mBEEF gives the (110) surface of cubic MgPtIn in F-43m (6.7 Å film) (remark: doubtful) an average DOS within approximately ±0.2 eV of the Fermi level of 0.464 states/eV per atom.
GGA-PBEsol predicts that the (100) surface of tetragonal Ta2Co in I4/mcm (12.1 Å film) has an average DOS within approximately ±0.2 eV of the Fermi level of 1.015 states/eV per atom.
r2SCAN+D3(BJ)-ATM predicts that tetragonal Sc3Cu2 in P4/mmm has an average DOS within approximately ±0.2 eV of the Fermi level of 0.951 states/eV per atom.
r2SCAN meta-GGA gives the (010) surface of orthorhombic ZrCoSi in Pnma (5.7 Å film) an average DOS within approximately ±0.2 eV of the Fermi level of 0.677 states/eV per atom.
SCAN+rVV10 predicts that the (100) surface of tetragonal CaNiGe in P4/nmm (6.2 Å film) has an average DOS within approximately ±0.2 eV of the Fermi level of 0.571 states/eV per atom.
r2SCAN meta-GGA gives the (11-20) surface of rhombohedral Y3Sc2 in R-3m (3.4 Å film) an average DOS within approximately ±0.2 eV of the Fermi level of 2.405 states/eV per atom.
r2SCAN+SOC gives the (010) surface of Mg2Ir3Zn3 in Amm2 (17.8 Å film) an average DOS within approximately ±0.2 eV of the Fermi level of 0.509 states/eV per atom.
r2SCAN+SOC predicts that cubic V3Ru in Fm-3m has an average DOS within approximately ±0.2 eV of the Fermi level of 0.551 states/eV per atom and a mean magnitude of the group velocity on the Fermi surface of 4.862 10⁵ m/s.